[unimolecular rate theory on CCSD(T)//PBE0-D3(BJ)] gaseous Al(CH3CH(CH2)CH3)2(EtCp), 10 Pa in 100 Pa of N2 (remark: the same calculation in ωB97M-V missed its lab check on main-group rates): log10 of the total one-step unimolecular decomposition rate in s⁻¹ (100 °C) = -7.1, log10 of the total one-step unimolecular decomposition rate in s⁻¹ (200 °C) = -2.8, log10 of the total one-step unimolecular decomposition rate in s⁻¹ (300 °C) = 0.0, log10 of the total one-step unimolecular decomposition rate in s⁻¹ (400 °C) = 2.1, temperature at which the total one-step unimolecular decomposition rate reaches 0.01 s⁻¹ = 225 °C